Calculations on Al₃CoSc₃Ge₂ in P6̄2m, #189 (+1% biaxial strain in the (10-10) plane) with SCAN+rVV10 yield a near-Fermi-level density of states (DOS, window half-width ≈ 0.2 eV) of 0.288 states/eV per atom, a strain energy of 2.050 meV atom⁻¹ and a mean biaxial stress (tension positive) of 2.339 GPa.
With DFT-PBEsol, we obtain for Pt₂Mn₃ in P4/mmm, #123 (+2% uniaxial strain along [100]) (remark: not the ground state; doubtful) a near-Fermi-level density of states (DOS, window half-width ≈ 0.2 eV) of 0.765 states/eV per atom, a spin polarization near E_F of 13.84 %, a largest local spin magnetic moment μ_spin of 3.759 Bohr magnetons, a strain energy of 2.654 meV atom⁻¹ and a uniaxial stress (tension positive) of 2.941 GPa.